DFT results

* Q³ α-cristobalite SiO2(101) surface (4.9 SiOH nm⁻²), band of the Sn-O stretch of OH bonded to Sn (one mode per cell) at the reacting site after the step Sn-O-H* + HfCl4 → Sn-O-HfCl3* + HCl (earlier: SnCl4 binds at O-H and loses Cl as HCl, then H2O replaces the grafted group's Cl with OH, releasing HCl (three times)), cell covering 1.6 square nanometres: r²SCAN+rVV10 (remark: not checked against measurements; the product may have lower forms) infrared intensity I⊥ (per cell, field perpendicular to the surface plane) 2.3 km/mol